Calculated properties

Bi cluster with 6 atoms on Ag(111), non-reacted adsorption configuration
functional: PBEsol
remark: the same calculation in r2SCAN+rVV10 missed its lab check; a larger cell may hold a lower, longer shape
energy of the heaped or upright form relative to the flat-lying form: 2.00 eV

4-atom Mg cluster on TiN(111) capped by 1 ML O occupying the N sites of the following layer, non-reacted adsorption configuration
functional: PBEsol
remark: the same calculation in r2SCAN+rVV10 missed its lab check; an idealized termination
energy of the heaped or upright form relative to the flat-lying form: 1.08 eV

cobalt cluster (n = 4) on a bare AlN(10-10) substrate, non-reacted adsorption configuration
functional: PBEsol
remark: the same calculation in r2SCAN+rVV10 missed its lab check
energy of the heaped or upright form relative to the flat-lying form: 0.17 eV

adsorbed 4-atom Au cluster on hydroxylated monoclinic-phase HfO2(-111) carrying 2.3 terminal and 2.3 bridging OH per nm², non-reacted adsorption configuration
functional: r2SCAN+rVV10
remark: this method missed its lab check
energy of the heaped or upright form relative to the flat-lying form: 0.56 eV

cluster of 2 Nb atoms on a MoSe2 monolayer, non-reacted adsorption configuration
functional: HSE06+D3(BJ)//r2SCAN+rVV10
remark: the same calculation in r2SCAN+rVV10 missed its lab check; rests on an intact structure that is metastable against reacting with the surface
energy of the heaped or upright form relative to the flat-lying form: 0.65 eV

a 4-atom Sb cluster on Rh(111), unreacted with the surface
functional: RPBE
remark: the same calculation in r2SCAN+rVV10 missed its lab check
energy of the heaped or upright form relative to the flat-lying form: 2.71 eV

rhodium cluster (n = 6) on a bare IrO2(110) substrate, non-reacted adsorption configuration
functional: r2SCAN+rVV10
remark: this method missed its lab check; the thin slab distorts
energy of the heaped or upright form relative to the flat-lying form: -0.13 eV

a 3-atom Re cluster on Ir(111), unreacted with the surface
functional: r2SCAN+rVV10
remark: this method missed its lab check
energy of the heaped or upright form relative to the flat-lying form: 2.30 eV